process e⁻ + AlH$_2$(SH) → AlH$_2$ + SH⁻ (dissociative attachment, gas phase) | PBE0-D3(BJ)//ωB97X-D3(BJ) (remark: not checked against measurements) | minimum energy thermochemically required for the reaction at 0 K 1.82 eV
reaction TiFCl(g) + e⁻ → TiCl(g) + F⁻(g) | PBE0-D3(BJ)//ωB97X-D3(BJ) (remark: not checked against measurements) | minimum energy thermochemically required for the reaction at 0 K 3.02 eV
the gas-phase dissociative electron attachment e⁻ + TiOCl → TiO⁻ + Cl | CCSD(T)//ωB97X-D3(BJ) (remark: not checked against measurements; some of this molecule's thresholds have a large triples correction) | minimum energy thermochemically required for the reaction at 0 K 3.31 eV
the gas-phase dissociative electron attachment e⁻ + Si(nBu)F2 → SiF2 + nBu⁻ | B2GP-PLYP-D3(BJ)//ωB97X-D3(BJ) (remark: not checked against measurements) | minimum energy thermochemically required for the reaction at 0 K 1.78 eV
Cl atom elimination from GeCl$_2$Br upon gas-phase electron capture to leave the GeClBr⁻ anion | ωB97M-V//ωB97X-D3(BJ) (remark: not checked against measurements) | minimum energy thermochemically required for the reaction at 0 K 0.43 eV
gas-phase dissociative ionization e⁻ + Mo(NtBu)2F2 → Mo(NtBu)F2 + NtBu⁺ (rearranged) + 2 e⁻ | PBE0-D3(BJ)//ωB97X-D3(BJ) (remark: not checked against measurements; the double hybrid and the other functionals disagree) | minimum energy thermochemically required for the reaction at 0 K 10.35 eV
the gas-phase dissociative electron attachment e⁻ + NsBu2 → CH3CH2CHNCH(CH3)CH2CH3 + CH3⁻, parent molecule: di-sec-butylaminyl radical | r²SCAN-D4//ωB97X-D3(BJ) (remark: not checked against measurements) | minimum energy thermochemically required for the reaction at 0 K 0.94 eV
gas-phase electron-impact dissociative ionization e + GeCl$_3$(OSiH$_3$) → GeCl$_2$(OSiH$_3$)⁺ + Cl + 2e | B2GP-PLYP-D3(BJ)//ωB97X-D3(BJ) (remark: not checked against measurements) | minimum energy thermochemically required for the reaction at 0 K 11.90 eV
ionizing electron–W(CO)$_4$(PF$_3$) collision producing W(CO)$_4$ + PF$_3$⁺ + 2e in the gas phase | B2GP-PLYP-D3(BJ)//ωB97X-D3(BJ) (remark: not checked against measurements) | minimum energy thermochemically required for the reaction at 0 K 13.19 eV
gas-phase dissociative ionization e⁻ + AsH2(SiMe3) → AsH2⁺ + SiMe3 + 2 e⁻ | CCSD(T)//ωB97X-D3(BJ) (remark: not checked against measurements) | minimum energy thermochemically required for the reaction at 0 K 12.27 eV
process MoF$_5$(OH)(g) + e⁻ → MoF$_4$(OH)(g) + F⁺(g) + 2e⁻ | CCSD(T)//ωB97X-D3(BJ) (remark: not checked against measurements; some of this molecule's thresholds have a large triples correction) | minimum energy thermochemically required for the reaction at 0 K 20.80 eV
dissociative electron attachment to gas-phase Ru(CO)(N$_2$) producing Ru(N$_2$)⁻ and CO | r²SCAN-D4//ωB97X-D3(BJ) (remark: not checked against measurements) | minimum energy thermochemically required for the reaction at 0 K 1.39 eV
Cl atom elimination from MoF$_2$Cl$_3$ upon gas-phase electron capture to leave the MoF$_2$Cl$_2$⁻ anion | r²SCAN-D4//ωB97X-D3(BJ) (remark: not checked against measurements) | minimum energy thermochemically required for the reaction at 0 K 0.26 eV
dissociative electron ionisation of an isolated BCl molecule into B⁺, neutral Cl and 2 outgoing electrons | PBE0-D3(BJ)//ωB97X-D3(BJ) (remark: not checked against measurements) | minimum energy thermochemically required for the reaction at 0 K 13.89 eV
the gas-phase dissociative electron attachment e⁻ + SiCl2(AsH3) → SiCl(AsH3)⁻ (rearranged) + Cl | PBE0-D3(BJ)//ωB97X-D3(BJ) (remark: not checked against measurements) | minimum energy thermochemically required for the reaction at 0 K 1.06 eV
gas-phase ion-pair formation e⁻ + SiH3(nPr) → SiH3⁻ + nPr⁺ (rearranged) + e⁻ | ωB97M-V//ωB97X-D3(BJ) (remark: not checked against measurements) | minimum energy thermochemically required for the reaction at 0 K 9.28 eV
the gas-phase ion-pair formation e⁻ + Hacnac → CH3NHC(CH3)CHCO⁺ + CH3⁻ + e⁻, parent molecule: 4-methylamino-3-penten-2-one | CCSD(T)//ωB97X-D3(BJ) (remark: not checked against measurements) | minimum energy thermochemically required for the reaction at 0 K 9.07 eV
process CClBrI$_2$(g) + e⁻ → CBrI$_2$(g) + Cl⁺(g) + 2e⁻ | PBE0-D3(BJ)//ωB97X-D3(BJ) | minimum energy thermochemically required for the reaction at 0 K 15.72 eV
gas-phase dissociative ionization e⁻ + In(dmae) → In + dmae⁺ (rearranged) + 2 e⁻, dmae: 2-dimethylaminoethoxo | r²SCAN-D4//ωB97X-D3(BJ) (remark: not checked against measurements) | minimum energy thermochemically required for the reaction at 0 K 8.77 eV
the gas-phase ion-pair formation e⁻ + TiCpH3 → TiH3⁺ (rearranged) + Cp⁻ + e⁻ | r²SCAN-D4//ωB97X-D3(BJ) (remark: not checked against measurements) | minimum energy thermochemically required for the reaction at 0 K 9.49 eV
the gas-phase ion-pair formation e⁻ + Ni(EtCp)H → NiH⁺ + EtCp⁻ + e⁻ | PBE0-D3(BJ)//ωB97X-D3(BJ) (remark: not checked against measurements) | minimum energy thermochemically required for the reaction at 0 K 9.65 eV
gas-phase ion-pair formation e⁻ + HfCp(OMe)2 → Hf(OMe)2⁺ + Cp⁻ + e⁻ | PBE0-D3(BJ)//ωB97X-D3(BJ) (remark: not checked against measurements) | minimum energy thermochemically required for the reaction at 0 K 8.53 eV
process VOF$_3$(g) + e⁻ → VOF$_2$(g) + F⁺(g) + 2e⁻ | B2GP-PLYP-D3(BJ)//ωB97X-D3(BJ) (remark: not checked against measurements) | minimum energy thermochemically required for the reaction at 0 K 22.61 eV
gas-phase dissociative electron attachment e⁻ + GaMe(PH3) → Ga(PH3) + CH3⁻ | CCSD(T)//ωB97X-D3(BJ) (remark: not checked against measurements) | minimum energy thermochemically required for the reaction at 0 K 2.55 eV
ionizing electron–HfCl$_2$(NH$_2$)$_2$ collision producing HfCl$_2$(NH$_2$) + NH$_2$⁺ + 2e in the gas phase | CCSD(T)//ωB97X-D3(BJ) (remark: not checked against measurements) | minimum energy thermochemically required for the reaction at 0 K 15.71 eV
the gas-phase dissociative ionization e⁻ + GeEt2Cl2 → GeEtCl2 + C2H5⁺ + 2 e⁻ | B2GP-PLYP-D3(BJ)//ωB97X-D3(BJ) (remark: not checked against measurements) | minimum energy thermochemically required for the reaction at 0 K 11.29 eV
gas-phase electron-impact dissociative ionization e + CuFCl → CuF⁺ + Cl + 2e | r²SCAN-D4//ωB97X-D3(BJ) (remark: not checked against measurements; an electronic state is unsure) | minimum energy thermochemically required for the reaction at 0 K 13.66 eV
the gas-phase dissociative electron attachment e⁻ + MoMeF5 → MoF5 + CH3⁻ | B2GP-PLYP-D3(BJ)//ωB97X-D3(BJ) (remark: not checked against measurements) | minimum energy thermochemically required for the reaction at 0 K 1.11 eV
dissociative attachment of a free electron to MnBr(CO)4 (gas phase, products Mn(CO)4⁻ and Br) | r²SCAN-D4//ωB97X-D3(BJ) (remark: not checked against measurements; the double hybrid and the other functionals disagree) | minimum energy thermochemically required for the reaction at 0 K 0.83 eV
the gas-phase dissociative electron attachment e⁻ + HfHF2 → HfHF⁻ + F | PBE0-D3(BJ)//ωB97X-D3(BJ) (remark: not checked against measurements) | minimum energy thermochemically required for the reaction at 0 K 6.26 eV
electron-induced heterolytic cleavage C$_2$H$_5$F → CH$_3$CHF⁺ + H⁻ in the gas phase, parent molecule: fluoroethane | PBE0-D3(BJ)//ωB97X-D3(BJ) (remark: not checked against measurements) | minimum energy thermochemically required for the reaction at 0 K 11.34 eV
O atom elimination from IrO$_2$Cl$_2$ upon gas-phase electron capture to leave the IrOCl$_2$⁻ anion | PBE0-D3(BJ)//ωB97X-D3(BJ) (remark: not checked against measurements) | minimum energy thermochemically required for the reaction at 0 K 0.35 eV